crystal	case	theory	remark	mean N-Mo ICOHP for added N bonded to 3 Mo [eV]	mean N-Mo bond order (ICOBI) for added N bonded to 3 Mo
Mo(110) slab, initially bare, with N surface coverage of 7.2 atoms per square nanometre	A = 0.84 nm² per surface cell	r²SCAN+rVV10	from a provisional projection	-5.59	0.83